Computed values

[PBEsol+D3(BJ)] ZnTe (P-3m1), neutral Te vacancy, 36-atom cell, Zn-rich (remark: doubtful: it includes the strain energy of another functional's geometry): energy of formation = 2.9 eV
[LDA] ordered Mg₀.₅Hg₀.₅S (I-42d), neutral S self-interstitial, 40-atom cell, from the pure elements: energy of formation = 1.0 eV